[PBEsol+DMFT] CaCrMnP2 (I-4m2), +3% biaxial strain in the (100) plane: largest lasting moment of a d shell in the paramagnet = 1.638 μB, largest instantaneous moment of a d shell = 2.422 μB
[PET-OMat-S (machine-learned potential)] Sc3HfZr2Ni6 (C2/m) (remark: doubtful: the cells may differ in a second way, such as a distortion that only some of them made, so their differences needn't come from the stated change): highest zone-centre vibration of the computed cell = 230.1 cm⁻¹
[MACE-MPA-0 (machine-learned potential)] HfZrLi₂ intermetallic (P4mm): lowest optical phonon at the zone centre (negative if imaginary) = 114.1 cm⁻¹
[PET-OMat-S (machine-learned potential)] BeHg3Se2Te2 (Cmm2): volume = 29.8 Å³ per atom
[DFT-r2SCAN] palladium nickel copper silicide PdNiCuSi (I-4m2): calculated band gap = 0.00 eV
[DFT-HSE06] Sr₂Ca₂Mg₂P₂BiSb (Cm): hole mass (harmonic mean over directions) = 0.385 m_e, shear modulus (Hill average) = 26.39 GPa, Young's modulus (Hill average) = 65.22 GPa, highest zone-centre vibration of the computed cell = 303.1 cm⁻¹, energy of mixing from SrCaMgPSb and SrCaMgPBi in the Cmc21 structure = 0.745 meV/atom, Poisson's ratio (Hill average) = 0.236
[r²SCAN-L] silver gold indium antimonide AgAu₂InSb₂ (P-4m2): density of states within about 0.2 eV of the Fermi level = 0.366 states/eV per atom
[PET-MAD-S 1.6 (machine-learned potential)] cadmium zinc tin selenide CdZnSnSe₄ (I-4), -1% (001) biaxial strain: energy relative to the unstrained cell = 0.796 meV/atom, mean in-plane stress, positive in tension = -0.472 GPa